Calculated properties

| Compound | Symmetry | Theory | Remark | Formation energy [eV atom⁻¹] |
|---|---|---|---|---|
| Mn3Sn | Fm-3m | HSE06 | not the ground state; doubtful: it includes the strain energy of another functional's geometry | 0.18 |
| Sc5Bi4Se | Immm | PBEsol | - | -0.90 |
| MgInF5 | C2/c | r2SCAN | - | -3.25 |
| Ba2NiPtSe6 | P-3m1 | HSE06 | doubtful: it includes the strain energy of another functional's geometry | -1.02 |
| Au2AgSn4 | R-3m | r2SCAN | - | -0.04 |
| YCuAlGa | Cmc2_1 | PET-OMat-S (machine-learned potential) | - | -0.49 |
| Rh2ZnPtBi8 | I4/mmm | PET-OMat-S (machine-learned potential) | - | -0.11 |
| Ca4Ir2RhPtN4 | Fmmm | PET-OMat-S (machine-learned potential) | - | -0.70 |
| MgCa | Pm-3m | PBEsol | - | -0.09 |
| Nb2ZrSe4Te2 | P-3m1 | LDA | doubtful: it includes the strain energy of another functional's geometry | -0.87 |
| Ti2TaAl3 | Cmmm | PBEsol | - | -0.36 |
| MgSc2Ni | P4/mmm | PBEsol | - | -0.28 |